We ran PBEsol on HfTiWSn (P4mm, tetragonal) and found that its calculated band gap E<sub>g</sub> is 0.00 eV.
We ran HSE06 on Ag<sub>4</sub>CuAu<sub>3</sub>P<sub>4</sub> (I-42m, tetragonal) and found that its calculated band gap E<sub>g</sub> is 0.00 eV.
We ran r2SCAN+SOC on Ca2CuAl3 (R-3m) and found that its calculated band gap E<sub>g</sub> is 0.00 eV.
When PF<sub>3</sub> (phosphorus trifluoride) (Ama2, orthorhombic) is calculated with BEEF-vdW, the calculated band gap E<sub>g</sub> is 5.80 eV.
When Mg<sub>2</sub>La<sub>2</sub>Ag<sub>3</sub>AuIn<sub>2</sub> (C2, monoclinic) (cell parameters taken from Mg<sub>2</sub>La<sub>2</sub>Ag<sub>3</sub>AuAl<sub>2</sub>) is calculated with r2SCAN+SOC, the calculated band gap E<sub>g</sub> is 0.00 eV.
We ran rVV10 on monoclinic Ba<sub>2</sub>BiSbO<sub>6</sub> (uniaxial ε_[100] = +3%, ε<sub>⊥</sub> = 0) and found that its calculated band gap E<sub>g</sub> is 1.48 eV.
When BaIr (R-3m, rhombohedral) (under an applied pressure of 8 GPa) is calculated with HSE06, the calculated band gap E<sub>g</sub> is 0.00 eV.
We ran PBEsol on Al5P3As2 (C2) (on the lattice of Ga5P3As2) and found that its calculated band gap E<sub>g</sub> is 1.35 eV.
We ran HSE06 on LiCd<sub>2</sub>AlSe<sub>4</sub> (I-4, tetragonal) (under an applied pressure of 2 GPa) and found that its calculated band gap E<sub>g</sub> is 2.79 eV.
We ran DSH on ZnN<sub>6</sub> (C2, monoclinic) ((001) biaxial strain, ε = -2.4%) and found that its calculated band gap E<sub>g</sub> is 6.58 eV.
When MgIn<sub>5</sub>O<sub>8</sub> (F-43m, cubic) is calculated with HISS, the calculated band gap E<sub>g</sub> is 0.00 eV.
We ran revTPSS on VMoN (P31m, trigonal) and found that its calculated band gap E<sub>g</sub> is 0.00 eV.
When ScAgSn (F-43m, cubic) is calculated with HSE06, the calculated band gap E<sub>g</sub> is 0.00 eV.
We ran r2SCAN+D3(BJ)-ATM on Ca<sub>2</sub>ThS<sub>4</sub> (Cmmm, orthorhombic) (uniaxial ε_[001] = -4.5%, ε<sub>⊥</sub> = 0) and found that its calculated band gap E<sub>g</sub> is 2.58 eV.
Experiment gives unstrained NbN (δ, cubic, Fm-3m) a band gap of 0 eV (a metal, no gap). When WC-type niobium nitride (under uniaxial strain of -1% in the [11-20] direction) is calculated with r2SCAN, the calculated band gap E<sub>g</sub> is 0.00 eV.
We ran LDA on La<sub>2</sub>YAlN (P4/mmm, tetragonal) and found that its calculated band gap E<sub>g</sub> is 0.00 eV.